Computed values

HSE06 ΔSCF on r2SCAN+rVV10 geometries run on bare m-HfO2(-111) surface, surface Hf atom (bonded to 6 O, and to Cl of the adsorbate; 1.4 Å below the adsorbate-free surface's top heavy atom) beside intact adsorbed SiMe3Cl, coverage 0.76 per nm² (remark: its lab check passed, but had no case like this; at best metastable, as a reacted form is lower; less sure for a transition metal in a compound) finished: Hf 4f7/2 core-level shift with respect to the substrate line = 0.20 eV